Computed values

Na-Ga compound Na9Ga4 [Cmcm]
functional: optB86b-vdW
density of states within about 0.4 eV of the Fermi level: 0.411 states/eV per atom